Simulation summary

| Compound | Symmetry | System | experiment | Theory | Remark | Electron affinity χ [eV] |
|---|---|---|---|---|---|---|
| (10-10)-oriented GaAl2As3 surface | P63mc | 10.4 Å slab | - | HSE06 hybrid DFT | - | 3.7 |
| (0001)-oriented CaSn2Bi2 surface | R-3m | 8.9 Å slab | - | TM | - | 3.7 |
| WTe2 | P-6m2 | nanosheet, 3L | - | HISS+SOC | - | 3.6 |
| (10-10)-oriented InSbTe2 surface | R-3m | 7.7 Å slab | - | optB86b-vdW | - | 4.2 |
| (11-20)-oriented K2PbSnAs2 surface | P3m1 | 4.2 Å slab | - | HISS+SOC | - | 2.5 |
| (11-20)-oriented KCuTe surface | P-6m2 | 6.6 Å slab | - | HSE06 hybrid DFT | - | 2.2 |
| (110)-oriented K2NiO2 surface | I4/mmm | 5.5 Å slab | - | LDA+U | - | 2.3 |
| (001)-oriented Mg2GeO4 surface | Fddd | 13.5 Å slab | - | HISS | - | 2.9 |
| (100)-oriented Cd4ZnTe5 surface | I-4 | 10.1 Å slab | - | DFT-LDA | - | 4.3 |
| GeSiO4 | P-421m | (001) surface, 11.2 Å film | - | DFT (PBEsol) | - | 5.4 |
| (11-20)-oriented CuSiAsS surface | R3m | 7.5 Å slab | - | DFT (PBEsol) | - | 4.8 |
| AlB2PAs2 | Imm2 | (100) surface, 7.0 Å film | - | HLE17 | - | 5.5 |
| NaSrBi | - | (10-10) film, about 7 Å thick (on the ordered crystal's own axes), with Ca for the outermost Sr | - | DFT-LDA | - | 3.5 |
| trigonal Na3InCl6 | P-31c | (0001) surface, 6.2 Å film | - | mTASK | - | 1.4 |
| Zn2SnGeAs4 | I-4 | (100) surface, 14.4 Å film | - | HSEsol | - | 4.5 |
| (110)-oriented Sn4SeTe3 surface | P2/c | 11.1 Å slab | - | HSE06 hybrid DFT | - | 3.6 |
| Y2CBr2 | R-3m | nanosheet, 1L | - | optB88-vdW | - | 5.2 |
| (110)-oriented NaO surface | Cmce | 10.7 Å slab | - | PBEsol+D3 | - | 0.7 |
| (11-20)-oriented Pb2SnSeTe2 surface | P3m1 | 4.4 Å slab | - | DFT (PBEsol) | - | 3.6 |
| Zr2N2O | I4/mmm | (100) surface, 6.0 Å film | - | HLE16 | - | 3.5 |
| InAlSbAs | P3m1 | (11-20) surface, 8.6 Å film | - | r2SCAN meta-GGA | - | 3.8 |
| (110)-oriented Sr3Al2Ge4 surface | C2/m | 3.9 Å slab | - | r2SCAN meta-GGA | - | 2.6 |
| rock-salt SnTe | Fm-3m | (11-20) surface, 4.4 Å film | SnTe (Fm-3m): electron affinity 4.2 eV (8e+20 carriers per cm³, from Al-Al2O3-SnTe junction, tunnelling) | DFT (PBEsol) | - | 3.8 |
| Cd2SeTe | Pmn21 | (100) surface, 6.7 Å film | - | DFT (PBEsol) | - | 3.9 |
| (001)-oriented KTlCl4 surface | I41/a | 7.5 Å slab | - | DFT (PBEsol) | - | 5.0 |
| (100)-oriented Tl2HgGeTe4 surface | I-42m | 12.5 Å slab | - | DFT (PBEsol) | - | 4.7 |
| (010)-oriented Li3OsO4 surface | C2/m | 5.8 Å slab | - | DFT (PBEsol) | not the ground state; doubtful: the cell isn't fully relaxed | 4.3 |
| (010)-oriented MgAgInSe3 surface | Cm | 6.4 Å slab | - | LAK | - | 4.0 |
| (010)-oriented Mg3SSe2 surface | Cc | 6.2 Å slab | - | r2SCAN meta-GGA | - | 2.8 |
| Ca4FeO5 | I4/m | (100) surface, 14.7 Å film | - | MS-B86bl | - | 1.3 |
| GaSBr | Pmn21 | nanosheet, 3L | - | PBEsol+D3(BJ) | - | 4.4 |
| SnInS2Br | P21/m | sheet, 2 layers | - | MS0 | - | 4.5 |